Relaxed structures from a DFT study of a Si vacancy near the interface of Al2O3 on Si(001)

They can include metastable forms and reference structures, such as a clean host or a free molecule. Learned potentials proposed many of the starting structures, and made any amorphous part.

A periodic cell (Al54H4O93Si103, charge -2), relaxed in r2SCAN:
254
Lattice="10.8885 0 0 0 10.8885 0 0.0498 0.3116 31.9149" pbc="T T T"
O 4.155 7.096 0.092
Si 6.072 10.406 0.482
Si 2.69 3.172 0.58
Si 5.212 5.92 0.558
Si 3.131 8.264 0.64
Si 7.828 8.767 0.641
Si 10.832 0.436 0.676
Si 8.546 2.583 0.663
Si 0.283 5.146 0.68
Si 1.429 6.995 1.732
Si 6.889 1.347 1.796
Si 6.977 6.915 1.83
Si 1.435 1.696 1.893
Si 9.549 9.758 1.886
Si 4.116 4.383 1.96
Si 4.372 9.679 1.964
Si 10.109 3.726 2.44
Si 2.87 0.244 3.086
Si 5.542 2.876 3.103
Si 0.071 8.346 3.127
Si 8.429 5.477 3.154
Si 8.217 0.197 3.328
Si 2.7 5.703 3.281
Si 5.63 8.255 3.317
Si 9.571 1.845 4.305
Si 1.161 4.272 4.331
Si 1.438 9.794 4.435
Si 4.134 1.602 4.519
Si 6.869 4.298 4.49
Si 9.579 7.019 4.538
Si 4.113 7.031 4.596
Si 6.882 9.7 4.654
Si 0.045 0.37 5.692
Si 2.659 2.994 5.751
Si 5.48 0.234 5.914
Si 8.205 2.954 5.874
Si 5.485 5.643 5.877
Si 0.069 5.673 5.882
Si 2.75 8.441 5.886
Si 8.256 8.369 5.956
Si 1.398 1.6 7.189
Si 4.076 4.287 7.18
Si 9.568 4.323 7.242
Si 9.634 9.842 7.167
Si 6.858 1.597 7.264
Si 6.855 6.994 7.269
Si 1.408 7.054 7.251
Si 4.116 9.759 7.272
Si 2.736 0.233 8.599
Si 8.246 0.227 8.598
Si 0.034 2.937 8.593
Si 5.451 2.962 8.58
Si 2.782 5.67 8.59
Si 8.218 5.654 8.635
Si 5.49 8.377 8.618
Si 0.059 8.456 8.576
Si 4.114 1.587 9.945
Si 1.407 4.305 9.947
Si 9.577 7.082 9.943
Si 9.576 1.582 10.01
Si 6.836 4.294 9.977
Si 4.141 7.004 9.996
Si 6.882 9.741 9.961
Si 1.394 9.761 10.006
Si 5.52 0.248 11.285
Si 2.748 2.92 11.318
Si 0.045 5.697 11.282
Si 2.761 8.367 11.343
Si 0.031 0.211 11.408
Si 8.169 2.924 11.365
Si 5.538 5.671 11.377
Si 8.22 8.386 11.369
Si 4.17 4.235 12.645
Si 9.54 4.361 12.635
Si 4.189 9.752 12.611
Si 1.408 1.585 12.75
Si 1.386 6.997 12.714
Si 6.828 1.545 12.777
Si 6.912 7.023 12.793
Si 9.53 9.742 12.796
Si 2.863 0.166 14.015
Si 10.838 3.004 14
Si 2.821 5.578 13.956
Si 5.456 2.916 14.136
Si 10.889 8.331 14.119
Si 5.531 8.475 14.05
Si 8.146 0.201 14.222
Si 8.276 5.622 14.182
Si 4.162 7.016 15.221
Si 1.442 4.24 15.319
Si 1.459 9.719 15.33
Si 4.103 1.526 15.544
Si 9.499 1.705 15.476
Si 6.847 4.234 15.522
Si 9.606 6.989 15.641
Si 6.769 9.73 15.68
Si 0.466 0.648 16.365
Si 2.148 2.333 16.547
Si 5.695 5.945 16.621
Si 2.69 8.175 16.593
Si 0.525 5.846 16.723
Si 7.97 2.746 17.044
Si 7.98 8.14 16.992
Si 5.59 0.468 17.087
O 1.577 7.06 17.119
O 6.849 6.958 17.259
O 6.967 1.408 17.512
H 0.155 0.366 17.799
H 4.908 5.406 17.751
O 3.6 8.72 17.803
O 2.136 2.389 18.218
O 0.451 5.073 18.169
O 8.525 8.772 18.37
O 8.334 3.331 18.486
O 5.19 0.397 18.735
Al 1.588 0.863 19.265
Al 0.986 3.641 19.254
O 1.46 10.04 19.285
Al 7.016 0.871 19.418
Al 3.732 8.243 19.457
O 8.775 0.583 19.61
O 0.322 2.044 19.713
O 2.422 4.657 19.677
O 5.424 7.573 19.65
O 5.329 4.7 19.844
Al 1.125 6.054 19.756
O 7.906 5.56 19.896
Al 8.639 9.592 19.937
O 2.235 7.471 19.995
Al 6.241 6.102 20.103
O 10.675 7.223 20.099
Al 7.696 3.729 20.18
O 6.593 2.291 20.326
O 6.908 10.128 20.303
Al 4.411 0.224 20.43
Al 0.844 8.784 20.368
O 2.86 1.063 20.507
O 0.115 4.722 20.512
Al 3.849 4.408 20.633
Al 9.825 1.539 20.662
Al 9.15 6.543 20.745
O 4.271 9.407 20.679
O 10.153 9.612 20.825
Al 6.007 8.71 20.971
O 8.089 8.05 21.096
O 9.093 3.074 21.21
O 4.108 2.998 21.672
O 6.131 6.552 21.843
O 5.258 0.706 21.918
Al 2.686 1.958 22.042
O 10.573 0.877 22.089
Al 5.846 2.484 22.106
O 6.946 4.018 22.088
O 3.417 5.483 22.06
O 1.356 9.175 22.139
O 1.475 3.253 22.243
Al 10.525 4.342 22.17
O 9.103 5.619 22.287
Al 10.595 9.973 22.55
O 6.199 9.104 22.734
Al 4.682 6.418 22.81
O 7.387 1.631 22.925
Al 8.193 8.379 22.905
Al 6.677 10.898 22.912
Al 8.342 3.088 23.015
Al 2.192 4.649 23.046
O 0.732 5.599 23.073
Al 7.235 5.526 23.153
O 9.985 8.247 23.211
O 8.348 10.157 23.245
O 2.052 0.964 23.33
O 3.98 7.908 23.277
Al 2.422 8.705 23.422
O 10.089 3.1 23.508
Al 0.31 1.653 23.653
O 5.342 2.726 24.008
O 5.494 5.514 24.045
Al 10.89 6.939 24.001
O 7.637 7.116 24.012
Al 4.971 9.16 24.276
O 10.679 10.775 24.283
O 7.971 4.305 24.364
O 2.981 4.029 24.467
O 5.789 10.789 24.518
O 1.465 7.803 24.619
O 3.233 9.804 24.579
Al 4.739 4.168 24.797
Al 9.052 10.475 24.868
Al 2.191 0.385 25.076
Al 5.12 1.391 25.103
O 1.011 1.939 25.401
O 10.255 6.096 25.405
O 3.472 1.494 25.595
Al 8.866 5.036 25.659
Al 7.344 7.648 25.71
O 5.633 8.228 25.666
O 8.475 9.05 25.732
Al 2.291 3.073 25.933
O 8.544 0.668 26.165
Al 1.91 8.305 26.296
O 1.455 10.11 26.417
O 7.72 6.071 26.509
O 5.864 1.992 26.607
O 4.497 4.358 26.568
O 1.788 4.845 26.551
O 9.861 4.223 26.917
O 3.38 7.321 26.87
Al 0.278 5.636 27.02
Al 7.35 1.349 27.221
Al 3.271 5.559 27.223
O 0.683 7.439 27.237
Al 5.099 8.026 27.448
Al 8.2 9.685 27.424
O 2.857 2.749 27.64
Al 4.71 2.818 27.743
O 7.205 8.23 27.683
Al 0.423 10.824 27.718
O 9.931 9.681 27.966
Al 9.667 2.934 28.058
Al 7.568 6.55 28.249
O 7.036 10.832 28.208
O 10.587 1.454 28.346
O 7.958 2.585 28.276
O 5.618 6.497 28.34
O 4.651 9.381 28.374
Al 10.596 8.093 28.573
O 9.322 6.94 28.777
O 4.442 1.305 28.861
Al 2.697 1.572 28.927
O 0.5 5.354 28.887
O 1.814 10.937 28.882
O 5.597 3.718 29.034
O 3.255 5.2 29.042
Al 5.428 10.7 29.134
O 7.939 5.145 29.305
Al 4.992 5.335 29.498
Al 7.272 3.577 29.645
O 9.971 3.487 29.703
Al 1.754 4.487 29.774
Al 9.728 5.383 29.759
O 1.636 2.666 29.912
O 0.638 8.539 29.895
Al 10.85 1.985 30.182
Al 1.479 9.923 30.336
O 5.8 10.849 30.819
O 0.432 0.351 30.996
O 5.614 5.512 31.072
H 8.296 8.724 31.161
H 3.611 3.073 31.348
O 7.699 3.262 31.274
O 10.144 5.726 31.428
O 2.782 9.582 31.359
O 1.659 4.639 31.649
O 9.852 1.925 31.838

A periodic cell (Al54H4O93Si103, charge +2), relaxed in HSE06:
254
Lattice="10.8885 0 0 0 10.8885 0 0.0498 0.3116 31.9149" pbc="T T T"
O 9.699 1.742 0.055
O 1.442 4.282 0.096
O 4 7.159 0.134
Si 0.249 5.332 0.54
Si 5.101 6.007 0.511
Si 8.325 2.609 0.559
Si 6.024 10.482 0.558
Si 10.658 0.527 0.703
Si 2.572 3.246 0.711
Si 3.011 8.317 0.727
Si 7.799 8.922 0.849
Si 1.334 7.034 1.819
Si 6.872 1.415 1.948
Si 9.467 4.205 1.912
Si 6.801 7.054 1.851
Si 1.435 1.574 1.972
Si 4.101 4.419 1.969
Si 4.299 9.727 2.011
Si 9.474 9.963 2.159
Si 5.462 2.903 3.146
Si 0.125 3.068 3.177
Si 8.159 5.657 3.193
Si 10.875 8.374 3.214
Si 2.85 0.201 3.255
Si 2.688 5.723 3.288
Si 5.562 8.354 3.386
Si 8.227 0.508 3.684
Si 6.843 4.205 4.521
Si 1.446 9.669 4.531
Si 4.154 1.574 4.614
Si 9.535 6.988 4.584
Si 1.401 4.31 4.682
Si 4.122 6.998 4.657
Si 6.891 9.742 4.749
Si 8.184 2.634 5.714
Si 5.487 5.557 5.949
Si 5.427 0.154 6.019
Si 2.769 2.893 5.966
Si 10.863 5.61 5.976
Si 2.738 8.314 6.019
Si 8.208 8.297 6.014
Si 0.205 10.861 6.103
Si 9.53 4.081 7.182
Si 1.407 1.536 7.333
Si 6.85 1.487 7.309
Si 4.126 4.238 7.324
Si 1.369 6.942 7.344
Si 6.828 6.912 7.327
Si 4.088 9.659 7.364
Si 9.556 9.656 7.357
Si 8.194 5.489 8.609
Si 2.733 0.108 8.716
Si 8.212 0.148 8.701
Si 10.885 2.846 8.676
Si 5.49 2.884 8.662
Si 2.764 5.584 8.684
Si 0.058 8.306 8.719
Si 5.475 8.286 8.695
Si 4.121 1.506 10.001
Si 1.383 4.217 10.01
Si 6.841 4.213 10.046
Si 9.539 6.915 9.984
Si 6.855 9.647 10.035
Si 9.556 1.493 10.09
Si 4.119 6.931 10.067
Si 1.371 9.667 10.104
Si 5.507 0.163 11.348
Si 0.034 5.599 11.346
Si 2.735 2.834 11.359
Si 8.162 2.849 11.432
Si 5.527 5.597 11.427
Si 2.752 8.282 11.424
Si 8.202 8.272 11.4
Si 10.899 0.127 11.479
Si 4.15 4.159 12.672
Si 9.53 4.282 12.692
Si 4.176 9.677 12.665
Si 1.401 1.505 12.796
Si 6.814 1.472 12.821
Si 1.365 6.916 12.768
Si 6.895 6.945 12.839
Si 9.508 9.644 12.827
Si 10.836 2.929 14.038
Si 2.811 5.501 13.991
Si 5.526 8.408 14.088
Si 2.851 10.983 14.053
Si 5.435 2.85 14.155
Si 8.268 5.559 14.217
Si 10.868 8.256 14.156
Si 8.136 11.01 14.246
Si 4.146 6.952 15.24
Si 1.429 4.173 15.349
Si 1.434 9.656 15.347
Si 9.488 1.637 15.488
Si 6.824 4.181 15.517
Si 4.092 1.462 15.551
Si 9.592 6.926 15.677
Si 6.762 9.673 15.702
Si 0.447 0.584 16.388
Si 2.14 2.264 16.556
Si 5.689 5.891 16.632
Si 2.671 8.12 16.601
Si 0.513 5.788 16.755
Si 7.948 2.711 17.029
Si 7.971 8.094 17.017
Si 5.596 0.426 17.086
O 1.562 7.006 17.11
O 6.847 6.903 17.246
O 6.97 1.367 17.484
H 0.124 0.284 17.81
H 4.912 5.338 17.757
O 3.594 8.687 17.778
O 2.17 2.339 18.21
O 0.442 5.029 18.198
O 8.284 3.339 18.447
O 8.517 8.75 18.375
O 5.199 0.367 18.711
Al 1.617 0.842 19.294
Al 1.059 3.615 19.254
O 1.487 10.024 19.27
Al 7.032 0.877 19.407
Al 3.739 8.249 19.444
O 8.788 0.597 19.595
O 2.496 4.651 19.606
O 5.439 7.598 19.603
O 0.348 2.036 19.685
O 5.402 4.696 19.82
Al 1.163 6.033 19.763
O 7.919 5.599 19.855
Al 8.65 9.622 19.926
O 2.248 7.464 19.982
Al 7.644 3.763 20.137
Al 6.257 6.138 20.054
O 10.693 7.191 20.091
O 6.585 2.29 20.301
Al 0.858 8.77 20.348
O 6.911 10.154 20.297
Al 4.451 0.2 20.407
O 2.909 1.047 20.496
Al 9.834 1.583 20.63
Al 3.902 4.416 20.587
O 0.273 4.662 20.572
Al 9.121 6.62 20.698
O 4.291 9.393 20.677
O 10.172 9.615 20.804
Al 6.029 8.708 20.961
O 8.082 8.098 21.075
O 9.069 3.115 21.15
O 4.144 3.022 21.635
O 6.118 6.602 21.795
O 5.239 0.722 21.913
O 10.613 0.913 22.047
O 3.415 5.482 22.02
Al 2.829 1.889 22.056
Al 5.862 2.49 22.057
O 6.937 4.045 22.052
Al 10.438 4.435 22.145
O 1.381 9.182 22.11
O 9.087 5.683 22.228
O 1.549 3.101 22.396
Al 10.654 10.017 22.517
O 6.224 9.129 22.728
Al 4.664 6.455 22.758
O 7.367 1.662 22.907
Al 8.209 8.435 22.88
Al 6.672 10.922 22.91
Al 8.331 3.111 22.962
Al 2.18 4.634 22.991
O 0.725 5.594 23.053
Al 7.231 5.566 23.096
O 9.998 8.293 23.182
O 2.176 0.866 23.315
O 3.994 7.955 23.264
O 8.35 10.203 23.268
O 10.078 3.16 23.428
Al 2.432 8.746 23.408
Al 0.44 1.802 23.493
Al 10.913 6.983 23.943
O 5.293 2.728 23.975
O 5.498 5.563 23.994
O 7.662 7.143 23.958
O 7.973 4.347 24.306
Al 4.987 9.165 24.277
O 10.766 10.795 24.25
O 2.986 4.159 24.473
O 5.73 10.816 24.492
O 1.475 7.82 24.58
Al 4.764 4.201 24.713
O 3.196 9.732 24.728
Al 9.15 10.453 24.841
Al 2.14 0.417 25.063
Al 5.081 1.411 25.081
O 1.048 2.04 25.286
O 10.289 6.146 25.365
Al 8.888 5.072 25.583
Al 7.41 7.679 25.641
O 3.447 1.546 25.663
O 5.725 8.302 25.663
O 8.583 9.023 25.721
Al 2.349 3.105 25.839
O 8.559 0.566 26.209
Al 2.018 8.435 26.192
O 7.754 6.111 26.45
O 1.458 10.217 26.449
O 4.533 4.34 26.495
O 5.87 1.981 26.577
O 1.866 4.857 26.686
O 9.875 4.24 26.824
O 3.487 7.44 26.768
Al 0.284 5.755 26.935
Al 3.449 5.707 27.066
Al 7.355 1.345 27.184
O 0.816 7.522 27.206
Al 5.219 8.126 27.44
Al 8.25 9.75 27.369
O 2.802 2.842 27.704
Al 4.756 2.86 27.692
O 7.259 8.296 27.7
Al 0.417 10.869 27.721
Al 9.661 2.984 27.979
O 9.961 9.729 27.981
O 7.959 2.639 28.17
Al 7.632 6.596 28.17
O 10.632 1.539 28.302
O 5.675 6.536 28.256
O 7.078 10.883 28.255
Al 10.661 8.139 28.507
O 4.724 9.405 28.462
O 9.439 6.909 28.585
Al 1.919 4.212 28.707
O 0.499 5.24 28.717
O 4.461 1.343 28.83
O 3.346 5.27 28.84
Al 2.733 1.539 28.946
O 5.618 3.772 28.983
O 1.771 10.968 28.966
Al 5.495 10.751 29.166
O 7.969 5.219 29.294
Al 5.022 5.401 29.408
Al 7.305 3.629 29.525
Al 9.807 5.405 29.624
O 9.884 3.491 29.687
O 1.67 2.735 29.838
O 0.549 8.587 29.94
Al 10.902 2.089 30.098
Al 1.356 9.975 30.394
O 5.777 10.945 30.903
O 5.513 5.629 31.035
O 0.338 0.481 31.063
O 7.498 3.187 31.178
O 10.217 5.949 31.238
H 8.489 8.943 31.448
H 3.359 2.857 31.547
O 2.555 9.701 31.565

A periodic cell (Al54H4O93Si103, charge +1, net moment 1 μB), relaxed in HSE06:
254
Lattice="10.8885 0 0 0 10.8885 0 0.0498 0.3116 31.9149" pbc="T T T"
O 9.648 1.672 0.028
H 2.911 2.103 0.008
O 3.95 7.049 0.15
O 1.295 4.101 0.204
Si 5.021 5.873 0.532
Si 5.933 10.401 0.497
Si 8.288 2.562 0.581
Si 0.132 5.205 0.637
Si 10.606 0.48 0.744
Si 2.959 8.209 0.738
Si 7.657 8.738 0.651
Si 2.315 3.058 0.982
Si 1.312 6.906 1.833
Si 6.706 6.964 1.839
Si 6.795 1.307 1.858
Si 9.435 9.668 1.875
Si 9.446 4.097 2.014
Si 4.026 4.273 1.983
Si 4.216 9.678 1.996
Si 1.086 1.554 2.34
Si 5.472 2.819 3.16
Si 8.121 5.625 3.165
Si 10.859 8.283 3.169
Si 8.139 0.093 3.329
Si 2.768 0.166 3.272
Si 2.636 5.6 3.321
Si 5.465 8.272 3.365
Si 10.472 2.824 3.771
Si 6.863 4.185 4.519
Si 1.412 9.604 4.523
Si 4.13 1.526 4.613
Si 9.522 6.942 4.574
Si 1.29 4.223 4.692
Si 4.069 6.91 4.652
Si 6.84 9.62 4.696
Si 8.488 2.875 5.699
Si 5.502 5.536 5.947
Si 5.514 0.175 5.972
Si 2.765 2.89 5.96
Si 0.035 5.669 6.007
Si 2.776 8.32 6.014
Si 8.214 8.27 5.996
Si 0.233 10.847 6.103
Si 7.027 1.538 7.175
Si 1.428 1.534 7.339
Si 4.148 4.22 7.316
Si 9.588 4.242 7.293
Si 6.839 6.91 7.328
Si 4.147 9.699 7.332
Si 9.562 9.653 7.334
Si 1.426 6.981 7.367
Si 5.594 2.878 8.584
Si 2.784 0.129 8.704
Si 8.254 0.174 8.67
Si 0.037 2.879 8.685
Si 2.806 5.587 8.685
Si 8.217 5.572 8.678
Si 0.092 8.341 8.715
Si 5.498 8.306 8.68
Si 4.198 1.529 9.96
Si 1.429 4.233 10.02
Si 6.869 4.225 10.04
Si 9.577 6.977 10.016
Si 6.887 9.678 10.01
Si 9.591 1.514 10.08
Si 4.153 6.948 10.061
Si 1.413 9.696 10.097
Si 5.545 0.183 11.335
Si 2.804 2.852 11.339
Si 0.07 5.623 11.346
Si 8.194 2.865 11.425
Si 5.559 5.613 11.42
Si 2.782 8.299 11.415
Si 8.235 8.327 11.408
Si 0.051 0.157 11.471
Si 4.187 4.184 12.675
Si 9.562 4.301 12.685
Si 4.209 9.698 12.653
Si 1.45 1.532 12.779
Si 6.847 1.491 12.816
Si 1.399 6.938 12.768
Si 6.929 6.971 12.828
Si 9.543 9.685 12.832
Si 10.876 2.951 14.027
Si 2.842 5.523 13.991
Si 2.887 11.004 14.044
Si 10.898 8.281 14.15
Si 5.555 8.428 14.08
Si 8.17 0.153 14.249
Si 5.471 2.872 14.152
Si 8.3 5.582 14.207
Si 4.177 6.975 15.239
Si 1.458 4.198 15.348
Si 1.467 9.68 15.338
Si 4.121 1.487 15.546
Si 9.523 1.665 15.487
Si 6.857 4.205 15.514
Si 9.619 6.952 15.669
Si 6.791 9.695 15.695
Si 0.483 0.608 16.378
Si 2.169 2.29 16.553
Si 5.719 5.912 16.628
Si 2.697 8.141 16.596
Si 0.536 5.812 16.748
Si 7.979 2.734 17.027
Si 7.997 8.116 17.011
Si 5.621 0.447 17.077
O 1.588 7.026 17.111
O 6.874 6.926 17.249
O 6.995 1.389 17.483
H 0.165 0.311 17.803
H 4.945 5.357 17.754
O 3.606 8.711 17.784
O 2.182 2.361 18.211
O 0.455 5.054 18.195
O 8.537 8.769 18.375
O 8.306 3.354 18.454
O 5.218 0.391 18.706
Al 1.066 3.633 19.248
Al 1.622 0.859 19.285
O 1.491 10.04 19.279
Al 7.044 0.894 19.401
Al 3.744 8.265 19.445
O 8.799 0.611 19.596
O 2.5 4.669 19.609
O 5.443 7.609 19.609
O 0.356 2.054 19.681
O 5.403 4.71 19.82
Al 1.167 6.05 19.76
O 7.924 5.611 19.858
Al 8.659 9.636 19.925
O 2.253 7.48 19.985
Al 7.659 3.776 20.137
Al 6.262 6.149 20.058
O 10.698 7.207 20.094
O 6.598 2.306 20.299
O 6.921 10.168 20.293
Al 4.46 0.22 20.397
Al 0.864 8.785 20.354
O 2.914 1.062 20.49
Al 9.845 1.598 20.629
Al 3.906 4.43 20.588
O 0.274 4.679 20.568
Al 9.127 6.632 20.702
O 4.3 9.414 20.67
O 10.176 9.625 20.809
Al 6.036 8.726 20.956
O 8.084 8.109 21.077
O 9.081 3.128 21.154
O 4.147 3.034 21.63
O 6.123 6.607 21.799
O 5.249 0.736 21.904
O 10.623 0.924 22.043
O 3.417 5.495 22.021
Al 2.827 1.905 22.052
Al 5.867 2.503 22.055
O 6.945 4.055 22.053
Al 10.444 4.441 22.142
O 1.382 9.195 22.116
O 9.091 5.691 22.229
O 1.547 3.118 22.383
Al 10.651 10.028 22.52
O 6.225 9.14 22.724
Al 4.668 6.468 22.76
O 7.372 1.673 22.907
Al 8.21 8.444 22.884
Al 6.677 10.933 22.904
Al 8.337 3.121 22.966
Al 2.179 4.648 22.988
O 0.724 5.607 23.058
Al 7.235 5.574 23.1
O 9.999 8.3 23.186
O 2.179 0.887 23.318
O 3.989 7.966 23.26
O 8.357 10.216 23.253
O 10.084 3.168 23.43
Al 2.428 8.758 23.418
Al 0.443 1.807 23.498
O 5.293 2.737 23.964
O 5.497 5.569 23.994
Al 10.908 6.99 23.956
O 7.663 7.149 23.959
O 10.761 10.811 24.247
O 7.977 4.353 24.309
Al 4.984 9.178 24.272
O 2.982 4.164 24.464
O 5.733 10.827 24.486
O 1.467 7.838 24.592
Al 4.756 4.207 24.707
O 3.2 9.753 24.721
Al 9.144 10.475 24.837
Al 2.148 0.435 25.074
Al 5.088 1.424 25.078
O 1.051 2.049 25.285
O 10.281 6.149 25.377
Al 8.888 5.064 25.6
Al 7.407 7.681 25.645
O 5.717 8.293 25.643
O 3.456 1.566 25.667
O 8.564 9.041 25.698
Al 2.339 3.127 25.845
O 8.549 0.59 26.194
Al 2.002 8.445 26.213
O 4.514 4.348 26.484
O 7.748 6.109 26.451
O 1.458 10.232 26.46
O 5.883 2.01 26.561
O 1.846 4.876 26.663
O 9.87 4.233 26.842
O 3.474 7.435 26.752
Al 0.271 5.764 26.956
Al 3.422 5.706 27.055
Al 7.359 1.366 27.188
O 0.802 7.538 27.224
Al 8.231 9.763 27.349
Al 5.202 8.115 27.414
O 2.779 2.862 27.699
Al 4.744 2.863 27.675
O 7.256 8.294 27.671
Al 0.419 10.874 27.755
O 9.94 9.744 27.946
Al 9.67 2.989 28.024
O 7.966 2.636 28.198
Al 7.626 6.596 28.175
O 7.054 10.885 28.225
O 5.671 6.547 28.265
O 10.639 1.541 28.353
O 4.688 9.419 28.38
Al 10.628 8.163 28.512
O 9.43 6.913 28.595
Al 1.911 4.221 28.738
O 0.497 5.255 28.727
O 4.447 1.354 28.787
O 3.334 5.284 28.826
Al 2.722 1.56 28.95
O 5.611 3.776 28.957
O 1.784 10.974 28.981
Al 5.455 10.746 29.116
O 7.964 5.22 29.293
Al 5.008 5.398 29.402
Al 7.287 3.636 29.542
O 9.902 3.51 29.717
Al 9.803 5.414 29.661
O 1.69 2.76 29.85
O 0.471 8.673 29.94
Al 10.918 2.121 30.175
Al 1.365 9.997 30.425
O 5.672 10.893 30.846
O 5.475 5.551 31.037
O 0.46 0.547 31.142
O 7.492 3.2 31.185
H 8.139 8.677 31.187
O 10.201 5.921 31.277
O 2.564 9.58 31.537
